DFT results

formula	case	method	remark	stable charge across the gap of In0.5Ga0.5As [e]
near-interfacial arsenic vacancy in the Al2O3/In0.5Ga0.5As(110) system	9.1 Å into the In0.5Ga0.5As from interface 2, the lower (110) face of In0.5Ga0.5As against Al2O3, at a site bonded to 2 Ga + 2 In	HISS	one site in one model; shallow levels aren't counted	1